crystal; space group; case; theory; remark; work function [eV]
CaLa2Ni4Ga2; C2/m; (010) surface, 6.2 Å film; DFT-HSE06; -; 2.90
Sc3HfCu2; P4mm; (110) surface, 9.0 Å film; DFT-PBEsol; -; 3.36
tetragonal Ir4Rh3; #139; (101) surface plane, slab thickness = 8.0 Å; DFT-PBEsol; -; 4.98
monoclinic HfVS2Se2; #6; freestanding sheet, 2 monolayers; r2SCAN+D3(BJ); doubtful; 5.99
Sc3As2S; -; (010) thin film, t ≈ 8 Å, outermost Sc atoms replaced with La; BEEF-vdW; -; 4.08
Mg4HfAg5; P4/mmm; (110) surface, 9.0 Å film; HISS; -; 4.00
orthorhombic Ac4CoCl5; #71; (100) surface plane, slab thickness = 6.0 Å; DFT-PBEsol; -; 2.60
cubic Rh3Ga; #221; (111) surface plane, slab thickness = 13.1 Å; BEEF-vdW; -; 5.13
Zr4CoGa; P4/mcc; (101) surface, 6.2 Å film; vdW-DF3-opt1; -; 3.85
Y4PdCu2Zn; -; (11-20) film, about 7 Å thick ({110} on the underlying cubic axes), with Ag for the outermost Cu; DFT-PBEsol; -; 3.45
rhombohedral BaIrGa2; #166; (11-20) surface plane, slab thickness = 4.3 Å; DFT-HSE06; -; 2.59
SrCaGe; P4/nmm; (100) surface, 7.3 Å film; DFT-r2SCAN; -; 2.92
orthorhombic Ca2LaIr; #62; (001) surface plane, slab thickness = 9.8 Å; DFT-r2SCAN; -; 2.66
V4Rh5; -; (100) thin film, ≈8-Å-thick layer, film plane {110} in the underlying cubic frame, outermost Rh exchanged for Co; DFT-r2SCAN; doubtful; 4.38
rhombohedral Zr2C; #166; (11-20) surface plane, slab thickness = 5.0 Å; MS0; -; 3.08
cubic MgHfNiZn; #216; (110) surface plane, slab thickness = 4.4 Å; r2SCAN+rVV10; -; 4.14